First-principles data

r²SCAN gives a Ga atom (bonded to 4 O; 3.22 Å from the defect) at interstitial H (charge -1; as H on metal; nearest metals Ga at 1.6 Å, Zn at 1.8 Å, Ga at 3.0 Å, Ga at 3.1 Å and Ga at 3.2 Å) in a-GaZnO (Ga:Zn = 2:1) (remark: such values missed their lab check; a learned potential made the glass; usually not the lowest form at this charge; includes a lasting rearrangement of the glass) a ⁷¹Ga NMR quadrupolar coupling parameter C_Q of 15.7 MHz and an asymmetry parameter η of the electric field gradient tensor of 0.81.
LAK on r2SCAN geometries predicts that a Ga atom (with a share of the trapped electrons; neighbours O at 1.86, 1.94, 1.98 and 2.26 Å; nearest metal Ga at 2.53 Å; 1.81 Å from the defect) at an O vacancy with one H 3.0 Å away (charge -1; as H on metal; the missing O was bonded to 3 Ga; the metals nearest to the vacant site are Ga at 1.5 Å, Ga at 1.8 Å, Ga at 2.3 Å, Ga at 3.2 Å and Ga at 3.5 Å) in amorphous Ga2O3 (remark: such values missed their lab check; a learned potential made the glass; metals trap two of the electrons; the sign means little, as η is near 1) has a ⁷¹Ga NMR quadrupolar coupling parameter C_Q of 13.1 MHz and an asymmetry parameter η of the electric field gradient tensor of 0.92.
HSE06 on r2SCAN geometries gives a Ga atom (bonded to 4 O; 3.52 Å from the defect) at an O vacancy with two H 3.9 and 4.1 Å away (charge 0; as two H on metals; the missing O was bonded to 3 Ga; the metals nearest to the vacant site are Ga at 2.1 Å, Ga at 2.1 Å, Ga at 2.8 Å, Ga at 2.9 Å and Ga at 2.9 Å) in amorphous In-Ga oxide (In:Ga = 1:5) (remark: such values missed their lab check; a learned potential made the glass; includes a lasting rearrangement of the glass) a ⁷¹Ga NMR quadrupolar coupling parameter C_Q of 18.4 MHz.
LAK on r2SCAN geometries predicts that a Ga atom (bonded to 4 O; 3.57 Å from the defect) at interstitial H (charge -1; as H on metal; nearest metals Ga at 1.5 Å, Ga at 2.5 Å, Ga at 3.0 Å, Ga at 3.1 Å and Ga at 3.3 Å) in amorphous In-Ga oxide (In:Ga = 1:2) (remark: such values missed their lab check; a learned potential made the glass; usually not the lowest form at this charge) has a ⁷¹Ga NMR quadrupolar coupling parameter C_Q of -15.6 MHz.
r²SCAN predicts that a Ga atom (bonded to 4 O; 3.37 Å from the defect) at an O vacancy holding two H (charge 0; as two H on metals; the missing O was bonded to 3 Ga; nearest metals Ga at 1.8 Å, Ga at 2.1 Å, Ga at 2.2 Å, Ga at 3.1 Å and Zn at 3.4 Å) in a-GaZnO (Ga:Zn = 5:1) (remark: such values missed their lab check; a learned potential made the glass) has a ⁷¹Ga NMR quadrupolar coupling parameter C_Q of 7.4 MHz and an asymmetry parameter η of the electric field gradient tensor of 0.26.
r²SCAN predicts that a Ga atom (bonded to 4 O at 1.83 to 1.95 Å) (the 3rd highest in coupling of 3 such) in amorphous In-Ga-Zn oxide (In:Ga:Zn = 1:4:1) (defect-free, quenched sample 7) (remark: such values missed their lab check; a learned potential made the glass; the sign means little, as η is near 1) has a ⁷¹Ga NMR quadrupolar coupling parameter C_Q of 16.2 MHz and an asymmetry parameter η of the electric field gradient tensor of 0.91.